DFT results

We ran r²SCAN + SOC on MgHg(SO₄)₂ (space group C2/m) and found that its valence-band spin-splitting energy is 0.00 meV, its k-linear spin-splitting coefficient of the valence band is 0.00 eV Å, its conduction band spin-splitting energy is 0.00 meV and its SOC-induced spin-splitting parameter α (conduction band) is 0.00 eV Å.
When Na₂GaBS₄ (space group I-4) is calculated with r²SCAN + SOC, the valence-band spin-splitting energy is 0.00 meV and the conduction band spin-splitting energy is 0.00 meV.
We ran r²SCAN + SOC on CsKNbSe₂S (space group C2/m) and found that its valence-band spin-splitting energy is 0.00 meV, its k-linear spin-splitting coefficient of the valence band is 0.00 eV Å, its conduction band spin-splitting energy is 0.00 meV and its SOC-induced spin-splitting parameter α (conduction band) is 0.00 eV Å.
When BaGa₂SiS₆ (space group P1) is calculated with r²SCAN + SOC, the valence-band spin-splitting energy is 6 meV and the conduction band spin-splitting energy is 0.00 meV.
When CsUO₃Br (space group P2₁/m) is calculated with r²SCAN + SOC, the valence-band spin-splitting energy is 0.00 meV, the k-linear spin-splitting coefficient of the valence band is 0.00 eV Å, the conduction band spin-splitting energy is 0.00 meV and the SOC-induced spin-splitting parameter α (conduction band) is 0.00 eV Å.
When Rb₄OTe (space group Cmcm) is calculated with r²SCAN + SOC, the valence-band spin-splitting energy is 0.00 meV, the k-linear spin-splitting coefficient of the valence band is 0.00 eV Å, the conduction band spin-splitting energy is 0.00 meV and the SOC-induced spin-splitting parameter α (conduction band) is 0.00 eV Å.
We ran r²SCAN + SOC on C15H9BrMnN3O3 (space group P-1) and found that its valence-band spin-splitting energy is 0.00 meV, its k-linear spin-splitting coefficient of the valence band is 0.00 eV Å, its conduction band spin-splitting energy is 0.00 meV and its SOC-induced spin-splitting parameter α (conduction band) is 0.00 eV Å.
When C₂₂H₁₄Cl₂O (space group Pc) is calculated with r²SCAN + SOC, the valence-band spin-splitting energy is 0.00 meV and the conduction band spin-splitting energy is 0.00 meV.
We ran r²SCAN + SOC on frolovite (Ca[B(OH)₄]₂) and found that its valence-band spin-splitting energy is 0.00 meV, its k-linear spin-splitting coefficient of the valence band is 0.00 eV Å, its conduction band spin-splitting energy is 0.00 meV and its SOC-induced spin-splitting parameter α (conduction band) is 0.00 eV Å.
When Sr₂CaTi₃O₉ (space group Fmm2) is calculated with r²SCAN + SOC, the valence-band spin-splitting energy is 0.00 meV and the conduction band spin-splitting energy is 7 meV.
When Na₂CaPbF₈ (space group Pmmm) is calculated with r²SCAN + SOC, the valence-band spin-splitting energy is 0.00 meV, the k-linear spin-splitting coefficient of the valence band is 0.00 eV Å, the conduction band spin-splitting energy is 0.00 meV and the SOC-induced spin-splitting parameter α (conduction band) is 0.00 eV Å.
We ran r²SCAN + SOC on SrWON₂ (space group P1) and found that its valence-band spin-splitting energy is 0.00 meV, its conduction band spin-splitting energy is 19 meV and its SOC-induced spin-splitting parameter α (conduction band) is 0.31 eV Å.